NiPd in R-3m
functional: PBEsol
lattice parameter a: 2.653 Å
unit-cell parameter c: 12.51 Å
ρ_calc: 10.78 g/cm3
mean nearest-neighbour distance: 2.588 Å
shortest interatomic contact: 2.588 Å

ordered In0.5Al0.5N in P3m1, substitutional C impurity at the N site (C(N)) (next to 4 Al), 25% C doping
functional: PBE
lattice parameter a: 3.364 Å
unit-cell parameter c: 11.30 Å
doped-site bond distance d_avg, averaged over the 4 nearest neighbours: 2.060 Å
change in cell volume per atom: 4.293 %